Computed values

With r²SCAN with a full core hole, we obtain for an O atom (neighbours Ga at 1.87 Å (which has 4 O), Zn at 1.89 Å (4 O), In at 2.12 Å (5 O)) in a-InGaZnO4 (low density, 5.24 g/cc) (undefected host, quenched structure no. 1, broadening width 1 eV, energies corrected to reproduce the experimental peak in ZnO) (remark: such values missed their lab check; a learned potential made the glass) an onset of the O K-edge absorption (where the cross-section reaches 0.25 Mb) of 531.82 eV, a centroid of the O K-edge absorption (over 528 to 548 eV) of 538.63 eV, a peak energy of the O K-edge absorption (1st of 3 peaks) of 533.6 eV, a peak energy of the O K-edge absorption (2nd of 3 peaks) of 537.0 eV and a peak energy of the O K-edge absorption (3rd of 3 peaks) of 545.9 eV.
Calculations on an O atom (of a hydroxyl; neighbours Zn at 1.94 Å (which has 5 O), In at 2.11 Å (5 O); H at 1.017 Å; 1.02 Å from the defect) at interstitial H (charge +1; as a hydroxyl; nearest metals Zn at 2.3 Å, In at 2.4 Å, Ga at 2.5 Å, Zn at 2.7 Å and In at 3.0 Å) in amorphous oxide with a metal composition of In:Ga:Zn = 4:2:3 (1 eV line broadening, absolute energy scale set by the measured peak of ZnO) with LAK with a full core hole on r²SCAN geometries (remark: such values missed their lab check; a learned potential made the glass; includes a lasting rearrangement of the glass) yield an onset of the O K-edge absorption (where the cross-section reaches 0.25 Mb) of 533.22 eV, a centroid of the O K-edge absorption (over 528 to 548 eV) of 539.61 eV, a peak energy of the O K-edge absorption (1st of 4 peaks) of 535.0 eV, a peak energy of the O K-edge absorption (2nd of 4 peaks) of 537.4 eV, a peak energy of the O K-edge absorption (3rd of 4 peaks) of 540.1 eV and a peak energy of the O K-edge absorption (4th of 4 peaks) of 544.9 eV.
Calculations on an O atom (neighbours Ga at 1.91 Å (which has 5 O), Zn at 1.94 Å (4 O), In at 2.02 Å (5 O)) in amorphous oxide with a metal composition of In:Ga:Zn = 1:3:2 (undefected host, quenched structure no. 1, broadening width 1 eV, energies corrected to reproduce the experimental peak in ZnO) with r²SCAN with half a core hole (remark: such values missed their lab check; a learned potential made the glass) yield an onset of the O K-edge absorption (where the cross-section reaches 0.25 Mb) of 531.02 eV, a centroid of the O K-edge absorption (over 528 to 548 eV) of 539.03 eV, a peak energy of the O K-edge absorption (1st of 2 peaks) of 534.9 eV and a peak energy of the O K-edge absorption (2nd of 2 peaks) of 540.2 eV.
With LAK with a full core hole on r²SCAN geometries, we obtain for an O atom (neighbours Ga at 1.82 Å (which has 4 O), Ga at 1.96 Å (6 O), Zn at 1.97 Å (5 O)) in amorphous oxide with a metal composition of In:Ga:Zn = 1:2:1 (undefected host, quenched structure no. 3, broadening width 1 eV, energies corrected to reproduce the experimental peak in ZnO) (remark: such values missed their lab check; a learned potential made the glass) an onset of the O K-edge absorption (where the cross-section reaches 0.25 Mb) of 532.32 eV, a centroid of the O K-edge absorption (over 528 to 548 eV) of 538.59 eV, a peak energy of the O K-edge absorption (1st of 3 peaks) of 535.2 eV, a peak energy of the O K-edge absorption (2nd of 3 peaks) of 538.1 eV and a peak energy of the O K-edge absorption (3rd of 3 peaks) of 543.1 eV.
With r²SCAN with half a core hole, we obtain for an O atom (neighbours Zn at 1.91 Å (which has 4 O), Zn at 1.95 Å (4 O), In at 2.09 Å (6 O)) in amorphous indium-zinc oxide (1:1 In:Zn) (undefected host, quenched structure no. 2, broadening width 1 eV, energies corrected to reproduce the experimental peak in ZnO) (remark: such values missed their lab check; a learned potential made the glass) an onset of the O K-edge absorption (where the cross-section reaches 0.25 Mb) of 531.15 eV, a centroid of the O K-edge absorption (over 528 to 548 eV) of 538.55 eV, a peak energy of the O K-edge absorption (1st of 4 peaks) of 533.9 eV, a peak energy of the O K-edge absorption (2nd of 4 peaks) of 537.1 eV, a peak energy of the O K-edge absorption (3rd of 4 peaks) of 540.9 eV and a peak energy of the O K-edge absorption (4th of 4 peaks) of 546.5 eV.
Calculations on an O atom (neighbours In at 2.16 Å (which has 5 O), In at 2.16 Å (6 O), In at 2.19 Å (5 O), In at 2.29 Å (5 O)) in amorphous oxide with a metal composition of In:Ga:Zn = 10:1:1 (undefected host, quenched structure no. 3, broadening width 1 eV, energies corrected to reproduce the experimental peak in ZnO) with r²SCAN with half a core hole (remark: such values missed their lab check; a learned potential made the glass) yield an onset of the O K-edge absorption (where the cross-section reaches 0.25 Mb) of 531.51 eV, a centroid of the O K-edge absorption (over 528 to 548 eV) of 538.19 eV, a peak energy of the O K-edge absorption (1st of 4 peaks) of 533.5 eV, a peak energy of the O K-edge absorption (2nd of 4 peaks) of 536.0 eV, a peak energy of the O K-edge absorption (3rd of 4 peaks) of 538.5 eV and a peak energy of the O K-edge absorption (4th of 4 peaks) of 544.5 eV.
With r²SCAN with a full core hole, we obtain for an O atom (neighbours Ga at 1.83 Å (which has 4 O), Ga at 1.96 Å (5 O), Zn at 2.00 Å (4 O)) in amorphous oxide with a metal composition of In:Ga:Zn = 1:1:2 (undefected host, quenched structure no. 1, broadening width 1 eV, energies corrected to reproduce the experimental peak in ZnO) (remark: such values missed their lab check; a learned potential made the glass) an onset of the O K-edge absorption (where the cross-section reaches 0.25 Mb) of 532.15 eV, a centroid of the O K-edge absorption (over 528 to 548 eV) of 538.94 eV, a peak energy of the O K-edge absorption (1st of 3 peaks) of 533.8 eV, a peak energy of the O K-edge absorption (2nd of 3 peaks) of 541.5 eV and a peak energy of the O K-edge absorption (3rd of 3 peaks) of 547.3 eV.
With r²SCAN with a full core hole, we obtain for an O atom (of a hydroxyl; neighbours Zn at 2.12 Å (which has 4 O), Zn at 2.18 Å (4 O), In at 2.22 Å (5 O); H at 0.972 Å; 0.97 Å from the defect) at interstitial H (charge +1; as a hydroxyl; nearest metals Zn at 2.5 Å, Zn at 2.6 Å, In at 2.7 Å, In at 3.0 Å and Zn at 3.3 Å) in amorphous oxide with a metal composition of In:Ga:Zn = 5:1:6 (1 eV line broadening, absolute energy scale set by the measured peak of ZnO) (remark: such values missed their lab check; a learned potential made the glass) an onset of the O K-edge absorption (where the cross-section reaches 0.25 Mb) of 533.35 eV, a centroid of the O K-edge absorption (over 528 to 548 eV) of 539.16 eV, a peak energy of the O K-edge absorption (1st of 2 peaks) of 535.2 eV and a peak energy of the O K-edge absorption (2nd of 2 peaks) of 539.5 eV.
With r²SCAN with half a core hole, we obtain for an O atom (of a hydroxyl; neighbours Ga at 1.92 Å (which has 5 O), In at 2.14 Å (6 O), In at 2.25 Å (6 O); H at 1.021 Å; 1.02 Å from the defect) at interstitial H (charge +1; as a hydroxyl; nearest metals Ga at 2.4 Å, In at 2.5 Å, Ga at 2.5 Å, In at 2.5 Å and In at 2.6 Å) in amorphous indium-gallium oxide (3:1 In:Ga) (1 eV line broadening, absolute energy scale set by the measured peak of ZnO) (remark: such values missed their lab check; a learned potential made the glass; the structure isn't a minimum in HSE06) an onset of the O K-edge absorption (where the cross-section reaches 0.25 Mb) of 533.48 eV, a centroid of the O K-edge absorption (over 528 to 548 eV) of 540.87 eV, a peak energy of the O K-edge absorption (1st of 2 peaks) of 534.8 eV and a peak energy of the O K-edge absorption (2nd of 2 peaks) of 541.6 eV.
With LAK with a full core hole on r²SCAN geometries, we obtain for an O atom (of a hydroxyl; neighbours In at 2.24 Å (which has 5 O), In at 2.33 Å (6 O), In at 2.37 Å (6 O), Zn at 2.49 Å (5 O); H at 0.972 Å; 0.97 Å from the defect) at interstitial H (charge +1; as a hydroxyl; nearest metals Zn at 2.5 Å, In at 2.7 Å, Zn at 2.7 Å, In at 2.8 Å and Zn at 2.8 Å) in amorphous In-Ga-Zn oxide (In:Ga:Zn = 3:1:1) (1 eV broadening, energy scale calibrated to ZnO's measured peak) (remark: such values missed their lab check; a learned potential made the glass) an onset of the O K-edge absorption (where the cross-section reaches 0.25 Mb) of 533.44 eV, a centroid of the O K-edge absorption (over 528 to 548 eV) of 539.08 eV, a peak energy of the O K-edge absorption (1st of 2 peaks) of 535.3 eV and a peak energy of the O K-edge absorption (2nd of 2 peaks) of 538.8 eV.
Calculations on an O atom (neighbours Zn at 2.02 Å (which has 4 O), Ga at 2.10 Å (5 O), In at 2.22 Å (6 O), In at 2.24 Å (6 O)) in amorphous oxide with a metal composition of In:Ga:Zn = 3:1:2 (undefected host, quenched structure no. 2, broadening width 1 eV, energies corrected to reproduce the experimental peak in ZnO) with r²SCAN with a full core hole (remark: such values missed their lab check; a learned potential made the glass) yield an onset of the O K-edge absorption (where the cross-section reaches 0.25 Mb) of 531.83 eV, a centroid of the O K-edge absorption (over 528 to 548 eV) of 538.11 eV, a peak energy of the O K-edge absorption (1st of 3 peaks) of 533.5 eV, a peak energy of the O K-edge absorption (2nd of 3 peaks) of 537.2 eV and a peak energy of the O K-edge absorption (3rd of 3 peaks) of 540.5 eV.
With r²SCAN with a full core hole, we obtain for an O atom (neighbours Zn at 1.92 Å (which has 4 O), Zn at 2.04 Å (4 O), Zn at 2.06 Å (5 O), In at 2.20 Å (5 O)) in amorphous indium-zinc oxide (1:3 In:Zn) (undefected host, quenched structure no. 3, broadening width 1 eV, energies corrected to reproduce the experimental peak in ZnO) (remark: such values missed their lab check; a learned potential made the glass) an onset of the O K-edge absorption (where the cross-section reaches 0.25 Mb) of 531.79 eV, a centroid of the O K-edge absorption (over 528 to 548 eV) of 538.73 eV, a peak energy of the O K-edge absorption (1st of 3 peaks) of 534.2 eV, a peak energy of the O K-edge absorption (2nd of 3 peaks) of 541.1 eV and a peak energy of the O K-edge absorption (3rd of 3 peaks) of 545.3 eV.
Calculations on the O atom (of those within 4 Å) whose 1s level changes most at an O vacancy (charge +2) in amorphous oxide with a metal composition of In:Ga:Zn = 4:1:1 with r²SCAN with half a core hole (remark: such values missed their lab check; a learned potential made the glass; some sites include a lasting rearrangement of the glass) yield an onset of the O K-edge absorption (where the cross-section reaches 0.25 Mb, with 1 eV broadening, calibrated to ZnO's measured peak, mean over 16 sites) of 531.28 eV, an onset of the O K-edge absorption (where the cross-section reaches 0.25 Mb, with 1 eV broadening, calibrated to ZnO's measured peak, lowest of 16 sites) of 530.20 eV, an onset of the O K-edge absorption (where the cross-section reaches 0.25 Mb, with 1 eV broadening, calibrated to ZnO's measured peak, highest of 16 sites) of 532.22 eV, a scatter (1σ) of the onset of the O K-edge absorption (over 16 sites) of 0.55 eV, an onset of the O K-edge absorption (where the cross-section reaches 0.25 Mb, with 1 eV broadening, calibrated to ZnO's measured peak, mean over the 3 sites where it's bonded to 2 In and 1 Ga) of 531.69 eV and an onset of the O K-edge absorption (where the cross-section reaches 0.25 Mb, with 1 eV broadening, calibrated to ZnO's measured peak, mean over the 3 sites where it's bonded to 2 In, 1 Ga and 1 Zn) of 531.34 eV.
With r²SCAN with half a core hole, we obtain for an O atom (neighbours In at 2.09 Å (which has 6 O), In at 2.15 Å (5 O), In at 2.17 Å (5 O), In at 2.22 Å (6 O)) in amorphous In2O3 (a-In2O3) (undefected host, quenched structure no. 4, broadening width 1 eV, energies corrected to reproduce the experimental peak in ZnO) (remark: such values missed their lab check; a learned potential made the glass) an onset of the O K-edge absorption (where the cross-section reaches 0.25 Mb) of 531.46 eV, a centroid of the O K-edge absorption (over 528 to 548 eV) of 538.67 eV, a peak energy of the O K-edge absorption (1st of 4 peaks) of 533.3 eV, a peak energy of the O K-edge absorption (2nd of 4 peaks) of 535.6 eV, a peak energy of the O K-edge absorption (3rd of 4 peaks) of 537.8 eV and a peak energy of the O K-edge absorption (4th of 4 peaks) of 539.9 eV.
Calculations on an O atom (neighbours Zn at 1.94 Å (which has 4 O), Ga at 1.98 Å (5 O), Ga at 2.00 Å (5 O), In at 2.36 Å (6 O)) in amorphous In-Ga-Zn oxide (In:Ga:Zn = 2:2:1) (defect-free, quenched sample 4, 1 eV broadening, energy scale calibrated to ZnO's measured peak) with LAK with a full core hole on r²SCAN geometries (remark: such values missed their lab check; a learned potential made the glass) yield an onset of the O K-edge absorption (where the cross-section reaches 0.25 Mb) of 532.76 eV, a centroid of the O K-edge absorption (over 528 to 548 eV) of 538.41 eV and a peak energy of the O K-edge absorption (the only peak) of 534.8 eV.
With LAK with a full core hole on r²SCAN geometries, we obtain for an O atom (neighbours Ga at 1.92 Å (which has 5 O), Ga at 1.96 Å (3 O), Ga at 2.03 Å (5 O), Ga at 2.10 Å (5 O); 3.53 Å from the defect) at an O vacancy (charge 0; the missing O was bonded to 3 Ga; nearest metals Ga at 1.2 Å, Ga at 1.9 Å, Ga at 2.5 Å, Ga at 3.3 Å and Ga at 3.4 Å) in amorphous Ga2O3 (a-Ga2O3) (1 eV line broadening, absolute energy scale set by the measured peak of ZnO) (remark: such values missed their lab check; a learned potential made the glass; includes a lasting rearrangement of the glass) an onset of the O K-edge absorption (where the cross-section reaches 0.25 Mb) of 532.73 eV, a centroid of the O K-edge absorption (over 528 to 548 eV) of 539.22 eV, a peak energy of the O K-edge absorption (1st of 6 peaks) of 534.1 eV, a peak energy of the O K-edge absorption (2nd of 6 peaks) of 537.2 eV, a peak energy of the O K-edge absorption (3rd of 6 peaks) of 539.4 eV and a peak energy of the O K-edge absorption (4th of 6 peaks) of 541.6 eV.